Calculated properties

one-shot HSE06 on r²SCAN+rVV10 orbitals and geometries run on vacuum-separated ZrO2 (100) slab containing 12 cation planes and constructed from the non-centrosymmetric orthorhombic structure (space group Pca2_1), polar axis c, bare (remark: not checked against measurements; the k-mesh can miss a band edge) finished: depth of the bulk conduction band minimum below the mean vacuum level of the two faces = 2.93 eV
HSE06 on r²SCAN+rVV10 geometries run on unsupported 8-cation-layer Hf0.5Zr0.5O2 (110) slab cleaved from the monoclinic P21/c phase, Hf and Zr in alternate planes, at +1.5% biaxial strain, bare (remark: not checked against measurements; the k-mesh can miss a band edge) finished: electron affinity Eea of the termination with the higher vacuum energy, using the bulk conduction band edge = 1.38 eV, bulk-referenced electron affinity (lower-vacuum-level side) = 1.37 eV
r²SCAN+rVV10 run on t-HfO2 (101) slab in vacuum (P42/nmc, 5 cation layers), indexed on a 3.6 × 3.6 × 5.2 Å cell, 1×2 cell, bare (remark: not checked against measurements; it may have no barrier to the lower form; only metastable; the k-mesh can miss a band edge) finished: depth of the bulk conduction band minimum below the mean vacuum level of the two faces = 2.43 eV